Calculated properties

According to binary-encounter-Bethe (BEB) theory on G0W0 levels//ωB97X-D3(BJ), gaseous C2F5COF (name: pentafluoropropionyl fluoride) (remark: not checked against measurements) has a Maxwellian-averaged ionization rate coefficient at an electron temperature of 2 eV of 2.5e-17 m³/s, a Maxwellian-averaged ionization rate coefficient at an electron temperature of 3 eV of 4.3e-16 m³/s, a Maxwellian-averaged ionization rate coefficient at an electron temperature of 5 eV of 5.2e-15 m³/s and a Maxwellian-averaged ionization rate coefficient at an electron temperature of 10 eV of 4.6e-14 m³/s. According to binary-encounter-Bethe (BEB) theory on G0W0 levels//ωB97X-D3(BJ), gaseous Ga(OAc)3 (name: tris(acetato)gallium) (remark: not checked against measurements) has a Maxwellian-averaged ionization rate coefficient at an electron temperature of 2 eV of 2.8e-16 m³/s, a Maxwellian-averaged ionization rate coefficient at an electron temperature of 3 eV of 2.9e-15 m³/s, a Maxwellian-averaged ionization rate coefficient at an electron temperature of 5 eV of 2.4e-14 m³/s and a Maxwellian-averaged ionization rate coefficient at an electron temperature of 10 eV of 1.5e-13 m³/s. At the binary-encounter-Bethe (BEB) theory on Hartree-Fock orbitals with an ωB97M-V threshold level, gaseous SbH(iPr)2 (name: hydridodiisopropylantimony) (remark: not checked against measurements) shows a Maxwellian-averaged ionization rate coefficient at an electron temperature of 2 eV of 8.2e-16 m³/s, a Maxwellian-averaged ionization rate coefficient at an electron temperature of 3 eV of 5.5e-15 m³/s, a Maxwellian-averaged ionization rate coefficient at an electron temperature of 5 eV of 3.2e-14 m³/s and a Maxwellian-averaged ionization rate coefficient at an electron temperature of 10 eV of 1.6e-13 m³/s. At the binary-encounter-Bethe (BEB) theory on G0W0 levels//ωB97X-D3(BJ) level, gaseous GeFBr (name: bromofluorogermylene) (remark: not checked against measurements) shows a Maxwellian-averaged ionization rate coefficient at an electron temperature of 2 eV of 2.4e-16 m³/s, a Maxwellian-averaged ionization rate coefficient at an electron temperature of 3 eV of 2e-15 m³/s, a Maxwellian-averaged ionization rate coefficient at an electron temperature of 5 eV of 1.3e-14 m³/s and a Maxwellian-averaged ionization rate coefficient at an electron temperature of 10 eV of 6.4e-14 m³/s.